Calculated properties

Within r²SCAN+rVV10 with HSE06 band edges, Au(111) [Fm-3m] on a Ba3P2O8(0001) [R-3m] substrate (remark: this method failed a lab check: a barrier's change between two metals on one substrate) is found to have a barrier height ΦBn of 5.83 eV and a barrier height ΦBp of 1.23 eV. the RbNdO2(10-14) [R-3m]/CuGaS2(110) [I-42d] interface was studied in r²SCAN+rVV10 with HSE06 band edges (remark: 4f levels left out), where its VBO (RbNdO2 relative to CuGaS2) equals -0.636 eV and its CBO (RbNdO2 relative to CuGaS2) equals 1.97 eV.